Simulation summary

high-temperature clinoenstatite (MgSiO3)
functional: DFT-LDA
calculated band gap: 4.7 eV
measured: MgSiO3 (enstatite, Pbca): band gap = 8.8 eV (300 K, normal-incidence specular reflectance)

Li3SI [R3]
functional: PET-MAD-S 1.6 (machine-learned potential)
shear modulus (Hill average): 13.91 GPa
Young's modulus (Hill average): 35.18 GPa
elastic constant C11: 43.73 GPa
elastic constant C12: 13.64 GPa
elastic constant C13: 16.26 GPa
elastic constant C33: 45.04 GPa